the gas-phase dissociation 1,4-C6H4(NH2)2 → C6H6N (SMILES Nc1cc[c]cc1) + NH2 (parent molecule: 1,4-diaminobenzene) was studied in PBE0-D3(BJ)//ωB97X-D3(BJ) (remark: not checked against measurements), where its BDE at 0 K equals 4.36 eV. Within PBE0-D3(BJ)//ωB97X-D3(BJ), the gas-phase dissociation As(vinyl) → As + C2H3 (remark: not checked against measurements) is found to have a BDE at 0 K of 2.92 eV. the gas-phase dissociation ScCl3(OMe2) → ScCl3 + Me2O was studied in B2GP-PLYP-D3(BJ)//ωB97X-D3(BJ) (remark: not checked against measurements), where its BDE at 0 K equals 1.60 eV. Within CCSD(T)//ωB97X-D3(BJ), the vapor-phase elimination of atomic Cl from Al(CF3)Cl2 to give Al(CF3)Cl (remark: not checked against measurements) is found to have a BDE at 0 K of 5.01 eV.